Simulation summary

Formula; Symmetry; System; Functional; Remark; Result
(110)-oriented CsCl-type ScAg surface; -; slab thickness = 12.0 Å; PBE+SOC; -; N(E) within ~0.2 eV of EF 0.959 states/eV per atom
GaAl; -; (10-10) film, about 8 Å thick ({211} on the underlying cubic axes), with Sn for the outermost Al; DFT-PBEsol; -; N(E) within ~0.2 eV of EF 0.391 states/eV per atom
(11-20)-oriented TiNbAlC surface; P63mc, #186; slab thickness = 7.7 Å; DFT-PBE; -; N(E) within ~0.2 eV of EF 0.634 states/eV per atom
FeB-type MnB; Pnma; (001) surface, 6.1 Å film; DFT-r2SCAN; -; "N(E) within ~0.2 eV of EF 0.569 states/eV per atom; degree of spin polarisation around EF -14.72 %; highest spin moment of any atom 3.270 μB"
(001)-oriented NbPSe surface; Immm, #71; slab thickness = 6.2 Å; DFT-PBEsol; -; N(E) within ~0.2 eV of EF 0.527 states/eV per atom
(100)-oriented γ-TiCu surface; P4/nmm, #129; slab thickness = 9.4 Å; DFT-PBE; -; N(E) within ~0.2 eV of EF 0.883 states/eV per atom
(10-10)-oriented cobalt aluminide surface; R-3m, #166; slab thickness = 6.2 Å; DFT-PBE; -; "N(E) within ~0.2 eV of EF 0.959 states/eV per atom; degree of spin polarisation around EF -32.08 %; highest spin moment of any atom 1.042 μB"
L12 LaPb3; Pm-3m; (111) surface, 5.7 Å film; revPBE; doubtful; N(E) within ~0.2 eV of EF 0.813 states/eV per atom
ordered Sn0.5Ge0.5Se2; P2/m, #10; atomically thin sheet, 2 ML; DFT (LDA); doubtful; N(E) within ~0.2 eV of EF 0.141 states/eV per atom
PdAuSn2; -; film, in (10-10) orientation,, around 15 angstroms thick, outermost tin swapped out for bismuth; DFT-PBEsol; doubtful; N(E) within ~0.2 eV of EF 0.513 states/eV per atom
(100)-oriented VPtNi surface; Imm2, #44; slab thickness = 5.3 Å; DFT-PBEsol; -; N(E) within ~0.2 eV of EF 1.599 states/eV per atom
(11-20)-oriented Si2CGe surface; R3m, #160; slab thickness = 8.4 Å; PBE+D3(BJ); doubtful; N(E) within ~0.2 eV of EF 0.285 states/eV per atom
MnFeTe2; P-4m2, #115; atomically thin sheet, 2 ML; DFT (LDA); -; "N(E) within ~0.2 eV of EF 0.522 states/eV per atom; degree of spin polarisation around EF 49.83 %; highest spin moment of any atom 2.445 μB"
(101)-oriented copper(II) oxide surface; P42/mmc, #131; slab thickness = 7.6 Å; DFT-PBEsol; -; N(E) within ~0.2 eV of EF 0.692 states/eV per atom
(111)-oriented face-centered cubic barium metal surface; -; slab thickness = 3.6 Å; WC; -; N(E) within ~0.2 eV of EF 4.198 states/eV per atom
(100)-oriented Pt3In5Ga surface; I-4m2, #119; slab thickness = 6.8 Å; AM05; -; N(E) within ~0.2 eV of EF 0.463 states/eV per atom
titanium disilicide; -; film, in (100) orientation,, around 7 angstroms thick, outermost titanium swapped out for tantalum; WC; -; N(E) within ~0.2 eV of EF 0.625 states/eV per atom
CrGeTe2; Pnnm, #58; -; DFT (LDA); -; "N(E) within ~0.2 eV of EF 0.270 states/eV per atom; degree of spin polarisation around EF 93.46 %; highest spin moment of any atom 3.720 μB"
(111)-oriented gold surface; Fm-3m, #225; slab thickness = 7.1 Å; DFT-r2SCAN; -; N(E) within ~0.2 eV of EF 0.294 states/eV per atom
(10-10)-oriented BaTl2 surface; P63/mmc, #194; slab thickness = 9.1 Å; PW91; -; N(E) within ~0.2 eV of EF 1.060 states/eV per atom
(001)-oriented FeB-type hafnium monosilicide surface; -; slab thickness = 13.0 Å; DFT-PBEsol; -; N(E) within ~0.2 eV of EF 0.609 states/eV per atom
Pt2SeTe3; Cm; (010) surface, 6.0 Å film; DFT-PBE; -; N(E) within ~0.2 eV of EF 0.444 states/eV per atom
(010)-oriented PtNiSi2 surface; Pmn21, #31; slab thickness = 10.8 Å; DFT-r2SCAN; -; N(E) within ~0.2 eV of EF 0.300 states/eV per atom
nickel monosilicide; -; film, in (001) orientation,, around 14 angstroms thick, outermost nickel swapped out for cobalt; DFT-r2SCAN; -; N(E) within ~0.2 eV of EF 0.273 states/eV per atom